When Pd5SrGe2 in Immm (under biaxial strain of +3.6% in the (001) plane) is calculated with WC, the density of states within about 0.2 eV of the Fermi level is 0.442 states/eV per atom. When CSe2 in P-3m1 is calculated with WC, the density of states within about 0.2 eV of the Fermi level is 0.582 states/eV per atom and the mean Fermi velocity is 5.997 10⁵ m/s. We ran LDA on GaZn3Au4Ba2 in P-4m2 and found that its density of states within about 0.2 eV of the Fermi level is 0.425 states/eV per atom. We ran AM05 on Pt2LaSbAs in P4/nmm and found that its density of states within about 0.2 eV of the Fermi level is 0.306 states/eV per atom. When PbLi8 in I4/mmm is calculated with HSE06, the density of states within about 0.2 eV of the Fermi level is 0.298 states/eV per atom. We ran OFR2 on RhV3Hf2 in R-3m and found that its density of states within about 0.2 eV of the Fermi level is 0.612 states/eV per atom. When ordered In0.5Al0.5P0.5Sb0.5 in P21/m (under biaxial strain of +1% in the (001) plane) is calculated with HSE06, the density of states within about 0.2 eV of the Fermi level is 0.226 states/eV per atom, the energy relative to the unstrained cell is 1.271 meV/atom and the mean in-plane stress, positive in tension is 0.885 GPa. We ran PBEsol on ScNiCr2O6 in R3 (remark: not the ground state) and found that its density of states within about 0.2 eV of the Fermi level is 0.566 states/eV per atom, its spin polarisation near the Fermi level is 99.96 % and its largest spin moment on one atom is 2.514 μB. When FeCl2F6 in R-3 (P = 6 GPa) is calculated with PBEsol, the density of states within about 0.2 eV of the Fermi level is 0.511 states/eV per atom, the spin polarisation near the Fermi level is 91.04 % and the largest spin moment on one atom is 2.134 μB. We ran r²SCAN on Rh2CoFe5 in I4/mmm (under biaxial strain of -2.25% in the (001) plane, other dimensions fixed) and found that its density of states within about 0.2 eV of the Fermi level is 0.303 states/eV per atom, its spin polarisation near the Fermi level is -21.51 %, its largest spin moment on one atom is 3.158 μB, its energy relative to the unstrained cell is 19.07 meV/atom and its mean in-plane stress, positive in tension is -11.44 GPa. When Al3AgPr in I4mm (under biaxial strain of +1.5% in the (100) plane, other dimensions fixed) is calculated with r²SCAN, the density of states within about 0.2 eV of the Fermi level is 0.861 states/eV per atom, the spin polarisation near the Fermi level is 59.93 %, the largest spin moment on one atom is 2.100 μB, the energy relative to the unstrained cell is -3.767 meV/atom and the mean in-plane stress, positive in tension is 2.294 GPa. We ran HSE03 on WC-type tantalum(III) nitride (under biaxial strain of -1.2% in the (10-10) plane) and found that its density of states within about 0.2 eV of the Fermi level is 0.023 states/eV per atom, its energy relative to the unstrained cell is 8.524 meV/atom and its mean in-plane stress, positive in tension is -10.84 GPa.